[GGA-PBEsol] Sc3RhPd2Ga3 (P-62m), (10-10) surface, 19.0 Å film: work function = 3.95 eV
[SOGGA] B₂Mn₆Si (Immm, no. 71), Ni_Mn (3-fold site), 1 of 24 replaced (remark: doubtful): density of states within about 0.4 eV of the Fermi level = 1.067 states/eV per atom, spin polarisation near the Fermi level = 1.98 %, largest spin moment on one atom = 1.066 μB
[r²SCAN] Ti3MnPd4 (P4/mmm), neutral Ti vacancy (8-fold site), 32-atom cell, from the pure elements (remark: doubtful: it includes the strain energy of another functional's geometry): defect formation energy = 2.29 eV
[MACE-MPA-0 (machine-learned potential)] Pt2Au2Mg3Ag (R-3m): elastic constant C44 = 36.19 GPa, highest zone-centre vibration of the computed cell = 304.7 cm⁻¹, energy of mixing from PtAuAg2 and PtAuMg2 in the R-3m structure = -31.91 meV/atom, Poisson's ratio (Hill average) = 0.384, longitudinal speed of sound in a polycrystal = 3.369 km/s, transverse speed of sound in a polycrystal = 1.464 km/s
[GGA-PBEsol] PtSbSe (Pmn2₁, no. 31), (010)-oriented surface, film thickness 15.5 Å: surface energy = 1.31 J/m²
[GGA-PBEsol] BiGa₂P (I4̄2d, no. 122), (110)-oriented surface, film thickness 8.3 Å: theoretical band gap = 0.70 eV
[r²SCAN] ScMnRh6 (Pmmm), neutral O interstitial, 32-atom cell: density of states within about 0.4 eV of the Fermi level = 0.946 states/eV per atom, net spin moment of the cell = 0.001 μB, largest spin moment on one atom = 3.824 μB
[GGA-PBEsol] HoRbS₂ (R3̄m, no. 166), (112̄0)-oriented surface, film thickness 6.0 Å (remark: not the ground state): electron affinity = 3.62 eV
[r²SCAN] Ca₃Cu₂Mg₂P₄ (P3̄m1, no. 164), Ca_Mg (q = 0), 33 atoms/cell: mean outward shift of the defect site's first shell of neighbours = 0.096 Å, largest shift of a host atom = 0.138 Å
[rMS-RPBEl] Br₂ClHK₄ (P2/m, no. 10), S_Cl, 1 of 4 replaced (remark: doubtful: differences from other cells or methods may come from unequal k-meshes, smearings or other settings): largest spin moment on one atom = 0.513 μB
[GGA-PBEsol] Cd₃HgS₃Te (Pmm2, no. 25), P_S (site 2 of 3), 1 of 12 replaced (remark: doubtful: the k-mesh, or the interpolation on it, may be too coarse): net spin moment of the cell = 0.332 μB, largest spin moment on one atom = 0.054 μB
[r²SCAN+SOC] Cu₂HgS₂SnTe₂ (Fmm2, no. 42), Ag_Hg, 1 of 4 replaced: density of states within about 0.4 eV of the Fermi level = 0.283 states/eV per atom
[GGA-PBEsol] ScPdAuAg (I-4m2), neutral Au-on-Sc antisite, 32-atom cell: density of states within about 0.4 eV of the Fermi level = 0.399 states/eV per atom
[r²SCAN] F₆NaRh (Fm3̄m, no. 225), O_F, 4.17% O doping (remark: doubtful): lattice constant a = 8.262 Å, mean distance from the doped site to its nearest neighbour = 1.754 Å, change in volume per atom = 0.473 %
[LDA] CaIn₂ (P6₃/mmc, no. 194): density of states within about 0.4 eV of the Fermi level = 0.169 states/eV per atom
[r²SCAN+D3(BJ)-ATM+SOC] cubic PdSe₂, Be_Pd, 1 of 8 replaced (remark: doubtful: it includes the strain energy of another functional's geometry): substitution energy = 0.36 eV
[r²SCAN] Ga₂IrLaPt (Cmme, no. 67), Au_Pt, 1 of 6 replaced: density of states within about 0.4 eV of the Fermi level = 0.480 states/eV per atom
[LDA] FeSbSe (P21/c), (010) surface, 12.1 Å film: electron affinity = 4.69 eV
[MACE-MPA-0 (machine-learned potential)] AlBaGaS₄ (P4/nbm, no. 125), Gaᵢ (q = 0), 28-atom cell, μi = μi(pure element): defect formation energy = 0.80 eV
[r²SCAN] Pt3Al (P4/mbm), Zn substituting for Al, 12.5% Zn: lattice constant a = 5.469 Å, lattice constant c = 7.890 Å, mean distance from the doped site to its 10 nearest neighbours = 2.697 Å, change in volume per atom = 0.021 %
[r²SCAN] Cu₄Pt₅ (I4/mmm, no. 139), (100)-oriented surface, film thickness 8.1 Å: density of states within about 0.2 eV of the Fermi level = 1.034 states/eV per atom
[HSE12s] CuFeNiPd₈ (Cm, no. 8) (remark: doubtful: the cells may be in different spin or electronic states, so their differences needn't come from the stated change): net moment = 0.64 μB per atom
[HSE06] Fe₅NiPd₂Pt₂ (P4mm, no. 99), (110)-oriented surface, film thickness 5.6 Å: density of states within about 0.2 eV of the Fermi level = 0.321 states/eV per atom, largest spin moment on one atom = 3.560 μB
[r²SCAN] Al₅Ni₄Rh (P4/mmm, no. 123), (110)-oriented surface, film thickness 4.1 Å: mean distance to the nearest neighbour = 2.456 Å, distance between the film's outermost nuclei = 2.195 Å, shortest distance between two atoms = 2.440 Å